DFT results

crystal & space group & case & theory & remark & result \\
\hline
MoSeTe & P-3m1 & - & GLLB-SC & - & directional harmonic mean hole mass ⟨1/m_h*⟩⁻¹ 1.109 m0 \\
MgC2 & I4/mmm & (001)-oriented surface, 11.2 Å slab & HSE06@PBE & - & electron affinity (EA) 4.11 eV \\
IrCuAl4 & I422 & - & PBE & - & ΔH_f -0.41 eV/atom \\
InGaAl2Sb4 & Pm & - & PET-OMat-S (machine-learned potential) & - & polycrystalline shear modulus in the Voigt-Reuss-Hill approximation 24.22 GPa; Young's modulus (Voigt–Reuss–Hill average) 61.46 GPa; VRH Poisson's ratio 0.269; Vickers hardness (empirical model) 3.657 GPa; aggregate compressional wave velocity V_P 4.014 km/s; transverse sound velocity v_t of the polycrystalline aggregate 2.258 km/s \\
LiAg3 & P6_3/mmc & - & r2SCAN & - & lattice parameter a 5.711 Å; c 4.697 Å \\
In2Si2O7 & C2/m & (110) surface, 5.2 Å film & HSE06@PBE & - & calculated direct gap E_g,dir 4.048 eV \\
1T-HfSe2 & - & neutral point defect Hf_i, supercell of 27 atoms & PBE+D3(BJ) & - & calculated highest occupied to lowest unoccupied eigenvalue gap 0.000 eV \\
LuScSi2O7 & C2 & point defect N_O (site 3 of 4), on 1 of 21 sublattice sites & PBEsol & - & lattice parameter a 6.635 Å; length of lattice vector b 8.648 Å; c 4.714 Å; average distance from the dopant site to its 2 nearest neighbors 1.702 Å; ΔV_atom/V_atom 0.539 % \\
Zn6Ga2AlBN8 & P1 & - & PET-OMAD-S+D3(BJ) (machine-learned potential) & - & polycrystalline shear modulus in the Voigt-Reuss-Hill approximation 30.14 GPa; Young's modulus (Voigt–Reuss–Hill average) 82.46 GPa; ω_max(Γ) of the simulation cell 850.6 1/cm; excess enthalpy over a mechanical mixture of Cc Zn3GaAlN4 and Cc Zn3GaBN4 -2.324 meV/atom; VRH Poisson's ratio 0.368; aggregate compressional wave velocity V_P 5.443 km/s \\
CdMgZn2O4 & Pm & - & PBEsol & - & atomic volume 12.9 Å3/atom \\
MoSeS & P-3m1 & nanosheet, 1 ML & PBE+D3(BJ) & doubtful & electron affinity (EA) 3.56 eV \\
Ba2ZnTeO6 & Fm-3m & - & MACE-MPA-0 (machine-learned potential) & - & aggregate compressional wave velocity V_P 4.846 km/s; transverse sound velocity v_t of the polycrystalline aggregate 2.514 km/s; Debye characteristic temperature from elastic data 345.6 K \\
ZrO2 & Pbcn & neutral Zr interstitial, 24-atom cell, Zr-rich & PET-OMat-S+D3(BJ) (machine-learned potential) & - & defect formation enthalpy ΔH_f 3.36 eV \\
KNaSe & F-43m & - & PBE & - & density 2.371 g/cm^3; mean nearest-neighbor separation 3.178 Å; average distance from K to its 4 nearest neighbors 3.178 Å; average distance from Na to its 4 nearest neighbors 3.178 Å \\
Ge3SiO8 & C2/m & neutral Ge vacancy (site 1 of 2), 48-atom cell, from the pure elements & PBE+rVV10L & doubtful: it includes the strain energy of another functional's geometry & defect formation enthalpy ΔH_f 10.92 eV \\
ordered InSe0.75S0.25 & Pmn2_1 & - & RPBE+D3 & - & conduction-band effective mass 0.10 m0 \\
ordered In0.5Ga0.5P & Pmn2_1 & neutral point defect P_In, in-plane strain: -2.25% biaxial, plane: (001), cell size: 32 atoms, μ_i = μ_i(pure element) & PBE & - & defect formation enthalpy ΔH_f 2.01 eV \\
CoS2 & Pa-3 & (001)-oriented surface, 5.4 Å slab & PBEsol & - & E_surf 0.64 J/m² \\
MoSi2-type Ti2Zn & - & (001)-oriented surface, 21.4 Å slab & PBE & - & calculated electronic band gap 0.00 eV \\
Sb2Se2Te & R3m & nanosheet, 1 ML & GLLB-SC & - & calculated electronic band gap 1.36 eV \\
InN & F-43m & (110)-oriented surface, 3.6 Å slab & HSE06 & - & IP 6.04 eV \\
ordered Ta0.5Nb0.5P & Imm2 & (100)-oriented surface, 5.0 Å slab & PBE & doubtful: it includes the strain energy of another functional's geometry & E_surf 2.75 J/m² \\
Ge3Si5 & P3m1 & Ga substituting for Ge (site 3 of 3), 1 in 12 & PBE & doubtful & substitutional energy 0.38 eV \\
In4Ga2Se5S & Cm & - & PET-MAD-S 1.6+D3(BJ) (machine-learned potential) & - & polycrystalline shear modulus in the Voigt-Reuss-Hill approximation 17.37 GPa; Young's modulus (Voigt–Reuss–Hill average) 43.85 GPa; VRH Poisson's ratio 0.262 \\